First-principles data

We ran r2SCAN+rVV10 on a gain peak (mostly the antisymmetric C-H stretch of CH3 bonded to C; the lower in wavenumber of 2 such) in the infrared difference spectrum (after less before, reacting groups only, field normal to the surface, 20 cm-1 line width) of the step Si-H* + Ir(acac)3 → Si-Ir(acac)2* + Hacac on Si(100)-(2×1):H with one H bonded to each Si of every dimer (computational cell 1.2 nm² in area) (remark: not checked against measurements; the product may have lower forms) and found that its IR intensity gain per cell, expressed as a single line of equal peak height is 8.3 km/mol.
When a Ca–vacancy defect pair (Ca_La–V_O) in rhombohedral lanthanum aluminate (R-3c, no. 167) (net charge +1 e) is calculated with DFT (r2SCAN), the Bader partial charge q on one oxygen atom lying 4.0 Å from the defect center is -1.56 e and the mean Bader charge per atom for 2 O atoms lying 4.2 Å from the defect center is -1.58 e.
When a C atom (bonded to 3 H and In, and to Hf of the surface) of intact adsorbed InMe3 on clean m-HfO2(001) (areal coverage of 0.95 per square nanometer) is calculated with r2SCAN ΔSCF on r2SCAN+rVV10 geometries (remark: its lab check passed, but had no case like this; the surface is metastable, as it has a lower form), the C 1s binding energy (referenced to the vacuum level of the adsorbate-free surface, calibrated to one measured line) is 288.93 eV.
We ran DD-PBE0 + transition-state theory with r2SCAN prefactors on interstitial H in amorphous In-Ga-Zn-O with an In:Ga:Zn atomic ratio of 1:3:2 (realization no. 1 of the 168-atom cell) (remark: a learned potential made the glass; the activation energy is too high, to judge by measurements) and found that its log D (base 10, D in cm²/s) at 100 °C with E_F pinned at the CBM and trapping in the -1 charge state is -21.9 and its log D (base 10, D in cm²/s) at 200 °C with E_F pinned at the CBM and trapping in the -1 charge state is -17.5.
When the aqueous equilibrium [Rh(H2O)6]³⁺ + CH2N5⁻ ⇌ [Rh(CH3N5)(OH)(H2O)4]²⁺ + H2O (ligand, in any protonation state: 5-aminotetrazolate) is calculated with r2SCAN-D4/SMD//B3LYP-D4 with 12 explicit outer waters (remark: the same calculation in ωB97M-V/SMD missed its lab check; the method's mean absolute error on like measurements is 2.9 log units), the log10 of the stability constant at 25 °C is 12.7.
We ran r2SCAN with HSE06 band edges + a polaron self-interaction correction on a Li dopant on a Ga site (Li_Ga) in α-gallium oxide (R-3c, no. 167) (remark: such peaks were too low in GaN) and found that its luminescence band maximum for radiative capture of an electron by the defect with charge -1 is 1.76 eV.
We ran LAK on r2SCAN geometries on an O atom (bonded to 4 Zn; 3.40 Å from the defect) at an O vacancy holding one H (charge -1; as H on metal; the missing O was bonded to 4 Zn; nearest metals Zn at 1.6 Å, Zn at 1.7 Å, Zn at 1.7 Å, Zn at 2.2 Å and Zn at 3.5 Å) in amorphous gallium-zinc oxide (1:5 Ga:Zn) (remark: such values missed their lab check; a learned potential made the glass; metals trap two of the electrons, and in HSE06 such forms are almost never as stable as charge +1) and found that its ¹⁷O QCC (C_Q) is 4.44 MHz.
When an O atom (neighbours Ga at 1.87 Å (which has 4 O), In at 2.02 Å (5 O), In at 2.14 Å (5 O)) in amorphous InGaZnO4 of low density (5.53 g/cm³) (defect-free, quenched sample 5, rearranged to a lower form, 1 eV broadening, energy scale calibrated to ZnO's measured peak) is calculated with LAK with a full core hole on r2SCAN geometries (remark: such values missed their lab check; a learned potential made the glass), the O K-edge onset energy (σ = 0.25 Mb) is 531.61 eV, the E_centroid (O K-edge XAS, 528–548 eV) is 538.45 eV, the O K-edge NEXAFS peak position (1st of 4) is 533.2 eV, the hν at the 2nd of 4 O K-edge absorption maxima is 535.0 eV, the energy of the 3rd of 4 absorption maxima at the oxygen K edge is 537.5 eV and the X-ray absorption peak energy E_p (O K edge, 4th of 4 peaks) is 544.4 eV.
When the reaction O-H* + Ta(OEt)5 → O-Ta(OEt)4* + EtOH (first ligand exchange) on α-cristobalite SiO2(101) with 4.9 single silanols per nm² (1.63 nm² cell) is calculated with HSE06-D3(BJ)//r2SCAN+rVV10 with a ωB97M-V cluster correction (remark: not checked against measurements), the reactant E_ad (negative for exothermic adsorption) is -1.69 eV, the final-state energy with the by-product desorbed, referenced to the isolated reactants is -1.05 eV, the E(adsorbed products before desorption) − E(separated reactants) is -2.19 eV and the ΔE_des (gaseous product) is 1.14 eV.
When the wet-etch step in which aqueous HF2⁻ and NH4⁺ together break the Al-N bond of the AlN model Al(OH)2(H2O)-NHAl(OH)2(H2O) (with 3 extra waters treated explicitly, 1 mol L⁻¹ preassembled etchant, metal first coordinates the incoming group) is calculated with r2SCAN-D4/SMD//B3LYP-D4 (remark: this method missed its lab check; includes the metal's uptake of water; the metal may hold too few waters; forms with a further bridge, which can be much lower, were left out), the free energy of the product complex with respect to the isolated reactants at 25 °C is -127.5 kJ mol⁻¹.
We ran hybrid DFT (HSE06) on interstitial O in amorphous In-Ga oxide (In:Ga = 2:1) (at a site where it rests at charge 0 as a peroxide ion, with O bonded to Ga at 2.07 Å, In at 2.31 Å, In at 2.55 Å, and O bonded to In at 2.14 Å, In at 2.19 Å, Fermi level at the conduction band minimum, against ½O2) (remark: a learned potential made the glass; not checked against measurements, and a related check on crystals missed; a single hole may be bound too weakly; one site in one model) and found that its formation energy in charge state -1 is 0.55 eV.
We ran optB88-vdW//rev-vdW-DF2 on SiCl4 adsorbed on Si-terminated NbSi2(10-12) precovered with 13.7 Si per nm² (1.53 nm² cell) (remark: the same calculation in rev-vdW-DF2 missed its lab check on clean surfaces; the layer has a lower arrangement that the search missed) and found that its binding energy to the surface (negative if bound) is -0.58 eV and its adsorption energy difference from the bare surface (positive if weaker) is -0.07 eV.
When a Cu dopant on a Zn site (Cu_Zn) in sphalerite (zinc sulfide) is calculated with r2SCAN with HSE06 band edges + a polaron self-interaction correction (remark: such peaks were too low in GaN; this method missed its lab check on levels), the luminescence band maximum for radiative capture of an electron by the defect with charge 0 is 1.61 eV.
When the reaction Ru(tmm)(CO)3* → Ru(tmm)(CO)2* + CO* on Ru(10-15) precovered with 11.8 H per nm² (1.69 nm² cell, tmm: trimethylenemethane) is calculated with harmonic transition-state theory on RPBE//rev-vdW-DF2 (remark: may be too fast, as any rise to the separated fragments isn't counted), the log10 of the reactive sticking coefficient at 300 °C, neglecting site blocking by the layer is -3.1.
We ran DFT (PBEsol) on the band of the O-H stretch of hydrogen-bonded OH bonded to two Al (the lower in wavenumber of 2 such; one mode per cell) at the reacting site after the step O-H* + O-HfCl3* → (O)2HfCl2* + HCl (earlier: HfCl4 binds at O-H and loses Cl as HCl) on hydroxylated α-Al2O3(0001), with 15.3 bridging OH per nm² (1.4 nm² cell) (remark: not checked against measurements; the product may have lower forms; rough, from few k-points) and found that its in-plane IR intensity per cell (x + y) is 270 km/mol.
We ran DFT (r2SCAN) on a Cl–vacancy defect pair (Cl_O–V_Zr) in m-zirconia (charge state -1, at the O site coordinated by 3 Zr at 2.05–2.16 Å) and found that its Bader partial charge q on one oxygen atom lying 4.0 Å from the defect center is -1.36 e and its Bader partial charge q on one oxygen atom lying 4.9 Å from the defect center is -1.29 e.
We ran r2SCAN+rVV10 on vacancy-compensated, anion-doped Pca2₁ HfO2 with N on 3.12% of anion sites and 1.56% of O sites empty (Hf32O61N2 supercell of a (111) film at -2% biaxial strain, uniform switching path where polar and spacer layers trade places in function) (remark: this method missed its lab check; real films switch at far lower fields) and found that its intrinsic E_c from the steepest slope of the path (forward) is 12.6 MV/cm and its backward intrinsic coercive field (maximum-slope estimate from the switching path) is 10.0 MV/cm.
When an F atom (bonded to C; F-C 1.32 Å; one of 2 alike) of intact adsorbed hexafluoroacetylacetone (enol) on clean MgO(100) (areal coverage of 0.71 per square nanometer) is calculated with HSE06 ΔSCF on r2SCAN+rVV10 geometries (remark: not checked against measurements; at best metastable, as a reacted form is lower; a bond of the surface opens), the core-level F 1s binding-energy shift (relative to F bonded to C in gaseous Hhfac, F-C 1.35 Å) is -1.43 eV.
When an O atom (bonded to 2 In and 1 Ga; 2.89 Å from the defect) at an O vacancy holding one H (charge -1; as H on metal; the missing O was bonded to 1 In and 2 Ga; nearest metals Ga at 1.8 Å, In at 2.1 Å, Ga at 2.1 Å, Ga at 3.4 Å and Ga at 3.6 Å) in amorphous indium-gallium oxide (1:5 In:Ga) is calculated with HSE06 on r2SCAN geometries (remark: such values missed their lab check; a learned potential made the glass; metals trap two of the electrons, and in HSE06 such forms are almost never as stable as charge +1), the ¹⁷O QCC (C_Q) is 4.63 MHz.
When an O atom (bonded to 3 Ga; 2.92 Å from the defect) at an O vacancy holding one H (charge +1; as H on metal; the missing O was bonded to 3 Ga; nearest metals Ga at 1.7 Å, Ga at 2.0 Å, Ga at 2.3 Å, Ga at 3.3 Å and In at 3.5 Å) in amorphous indium-gallium oxide (1:1 In:Ga) is calculated with HSE06 on r2SCAN geometries (remark: such values missed their lab check; a learned potential made the glass), the ¹⁷O QCC (C_Q) is 6.51 MHz.
We ran harmonic transition-state theory on r2SCAN+rVV10//rev-vdW-DF2 on the reaction MoO2(acac)2* → MoO2(acac)* + acac* on Mo(321) (acac: acetylacetonate) (remark: the same calculation in rev-vdW-DF2 missed its lab check on barriers; the barrier may be far too high, as the path may not begin at the reactant's lowest pose; no saddle, as the path falls straight to the products) and found that its log10(k_1/s⁻¹), forward step, T = 200 °C is 6.6, its log10(k_1/s⁻¹), forward step, T = 300 °C is 7.8, its log10(k_1/s⁻¹), forward step, T = 400 °C is 8.7 and its log10 of the reverse rate constant in s⁻¹ at 300 °C, per site at unit coverages is -10.1.
We ran DD-PBE0 on HSE06 geometries on a La–Ta defect pair (La_Zr–Ta_Hf) in HZO (Pc, no. 7) (polar orthorhombic phase, Hf and Zr in alternate (001) planes, charge +1, spin 1/2, about C1 symmetry, nucleus: La with 8 O at 2.29 to 2.88 Å, part of the defect, 2.32 Å from the atom with the most spin) (remark: a lower, rearranged state exists; the isotropic part lacks core polarization) and found that its A_iso(¹³⁹La) is 120 MHz and its lanthanum-139 axial hyperfine parameter b (with A∥ = a + 2b) is 47.0 MHz.
When the bound H–vacancy pair, with the vacancy on the Co site, in cobalt monosilicide (P213, no. 198) is calculated with DFT (r2SCAN) (remark: not checked against measurements), the log₁₀ c_v for 50% H trapping at 100 °C (c_v in vacancies per host atom) is -4.3, the log₁₀ c_v for 50% H trapping at 400 °C (c_v in vacancies per host atom) is -2.8 and the log₁₀ c_v for 50% H trapping at 800 °C (c_v in vacancies per host atom) is -2.1.
When a Ga atom (with a share of the trapped electrons; neighbours O at 1.87, 1.89 and 1.95 Å; nearest metal Ga at 2.43 Å; 1.6 Å from the defect) at an O vacancy holding one H (charge -1; as H on metal; the missing O was bonded to 3 Ga and 1 Zn; nearest metals Ga at 1.6 Å, Ga at 1.7 Å, Ga at 2.3 Å, Zn at 2.6 Å and Ga at 3.4 Å) in amorphous gallium-zinc oxide (5:1 Ga:Zn) is calculated with DFT (r2SCAN) (remark: not checked against measurements; a learned potential made the glass; metals trap two of the electrons; without the cell's charged background, about 0.2 eV higher per unit of positive charge; with the core hole its sign may differ), the initial-state Ga 1s core-level shift (CLS) from the mean Ga binding energy in the defect-free film is -0.28 eV and the initial-state contribution to the Ga 1s binding energy shift, referenced to the same atom with no defect present is -0.27 eV.
When the etch step *NH2 + *NH → *N + NH3(g) (NH3 forming from NH2 and a neighbouring NH; once the site has reacted with 3 HBr) on clean ZrN(100) (periodic surface cell, 1.36 nm² in area) is calculated with r2SCAN+rVV10 (remark: its electronic state is in doubt), the Bader charge on the reacting H atom in the transition state is 0.45 e.
When a-SiOC with 9% C and no H, with a single Ir interstitial (most stable site in each amorphous cell, cell-averaged) is calculated with PBEsol on r2SCAN geometries (remark: not checked against measurements; the glass is a bond-switching model), the (+2/+3) CTL above the VBM is 0.02 eV and the (+1/+2) CTL above the VBM is 0.13 eV.
We ran ωB97M-V/SMD//B3LYP-D4 on the second transition state in the aqueous oxidation of the Si-Ge bond of SiH(GeH3)2-GeH3 (a cluster model of SiGe) by H2O2 with F⁻ (3 further explicit waters, etchant at 1 mol/L, its parts already together, multistep oxidation; at this point: Ge-O forms, Si-Ge breaks, O-O breaks and H transfer) and found that its Wiberg bond order (WBO) of the silicon–germanium bond to the leaving group is 0.70, its IAO charge on the central Si atom is 0.53 e and its leaving-germanium IAO charge is 0.17 e.
We ran LAK on r2SCAN geometries on an In atom (bonded to 6 O; 3.75 Å from the defect) at an O vacancy holding two H (charge 0; as two H on metals; the missing O was bonded to 2 In and 2 Zn; nearest metals Zn at 2.0 Å, In at 2.1 Å, Zn at 2.5 Å, In at 2.7 Å and In at 3.4 Å) in amorphous In-Zn oxide (In:Zn = 1:1) (remark: such values missed their lab check, which had only other elements; a learned potential made the glass; the structure isn't a minimum in HSE06) and found that its C_Q(¹¹⁵In) is 144 MHz.
When an H atom (neighbours Zn at 1.60 Å (which has 2 O), In at 1.92 Å (4 O); nearest O at 2.43 and 2.47 Å) at an O vacancy holding two H (charge 0; as two H on metals; the missing O was bonded to 2 In and 2 Zn; nearest metals Zn at 1.9 Å, In at 2.2 Å, In at 2.5 Å, Zn at 2.7 Å and Zn at 3.6 Å) in amorphous In-Zn oxide (In:Zn = 1:5) is calculated with LAK on r2SCAN geometries (remark: such values missed their lab check, which had only other elements; a learned potential made the glass), the quadrupolar coupling C_Q(²H) is 0.063 MHz and the asymmetry parameter of the nuclear quadrupole interaction is 0.45.
When Re on Si's site in beta-Si3N4 (P63/m) (charge 0, spin 1/2, about Cs symmetry, nucleus: Si with 4 N at 1.72 to 1.74 Å, 3.31 Å from the atom with the most spin, mean of 2 alike) is calculated with hybrid DFT (HSE06) (remark: the isotropic part lacks core polarization), the A_iso(²⁹Si) is -29.8 MHz and the anisotropic ²⁹Si hyperfine constant b (A∥ = a + 2b) is -1.91 MHz.
We ran optB88-vdW//rev-vdW-DF2 on atomic F adsorbed on Al/Rh-terminated RhAl(110) precovered with 5.9 Al(CH3) per nm² (1.01 nm² cell) (remark: the same calculation in rev-vdW-DF2 missed its lab check on clean surfaces; the surface itself rearranges) and found that its binding energy to the surface (negative if bound) is -5.28 eV and its adsorption energy difference from the bare surface (positive if weaker) is -0.52 eV.
We ran collision-limit rate theory on PBE0-D3(BJ)//ωB97X-D3(BJ) on the gas-phase ligand exchange via proton transfer AlF3 + (CH3)3CNH2 → Al((CH3)3CNH)F2 + HF (remark: the same calculation in ωB97M-V missed its lab check on rates; no saddle was found, and the real rate may be far lower; the pair may be trapped as a complex) and found that its log10 of an upper limit on the rate constant (cm³ molecule⁻¹ s⁻¹) at 100 °C in the high-pressure limit is -20.5, its log10 of an upper limit on the rate constant (cm³ molecule⁻¹ s⁻¹) at 200 °C in the high-pressure limit is -18.3, its log10 of an upper limit on the rate constant (cm³ molecule⁻¹ s⁻¹) at 300 °C in the high-pressure limit is -16.9 and its log10 of an upper limit on the rate constant (cm³ molecule⁻¹ s⁻¹) at 400 °C in the high-pressure limit is -15.9.